Calculated properties

wurtzite gallium mononitride, nearest-neighbor Sn_Ga–V_N pair, q = 0 | r2SCAN (remark: such values missed their lab check) | N 1s binding energy shift relative to defect-free bulk in the initial-state approximation (single atom 3.6 Å from the defect centre): 0.11 eV | N 1s binding energy shift relative to defect-free bulk in the initial-state approximation (single atom 3.7 Å from the defect centre): 0.26 eV | N 1s binding energy shift relative to defect-free bulk in the initial-state approximation (single atom 3.9 Å from the defect centre): -0.26 eV
β-trisilicon tetranitride [P63/m, hexagonal], Os_Si, q = 0 | r2SCAN (remark: such values missed their lab check) | N 1s binding energy shift relative to defect-free bulk in the initial-state approximation (single atom 1.9 Å from the defect centre): 0.79 eV | initial-state N 1s core-level binding energy shift relative to the pristine crystal, averaged over 2 atoms at 2.0 Å from the defect center (lower value of 2 inequivalent site types at that distance): -0.11 eV | initial-state ΔEB(N 1s) w.r.t. perfect crystal (one atom at r = 2.0 Å from defect center, higher-valued of 2 site types at this r): 0.08 eV | N 1s binding energy shift relative to defect-free bulk in the initial-state approximation (single atom 2.6 Å from the defect centre): 0.93 eV | initial-state N 1s core-level shift (CLS) in binding energy vs. pristine bulk, mean over 2 atoms 3.3 Å from the defect centre: 0.17 eV
sinoite (disilicon dinitride oxide), O_N, q = -1 | r2SCAN (remark: such values missed their lab check) | initial-state ΔEB(N 1s) w.r.t. perfect crystal (one atom at r = 3.1 Å from defect center, higher-valued of 2 site types at this r): -0.50 eV | N 1s binding energy shift relative to defect-free bulk in the initial-state approximation (single atom 3.3 Å from the defect centre): -0.41 eV | O 1s binding energy shift relative to defect-free bulk in the initial-state approximation (single atom 3.4 Å from the defect centre): -0.78 eV | N 1s binding energy shift relative to defect-free bulk in the initial-state approximation (single atom 3.4 Å from the defect centre): -0.92 eV
wurtzite aluminium nitride [P63mc, hexagonal], nearest-neighbor B_Al–N_i pair, q = +3 | r2SCAN (remark: such values missed their lab check) | N 1s binding energy shift relative to defect-free bulk in the initial-state approximation (single atom 3.8 Å from the defect centre): 1.30 eV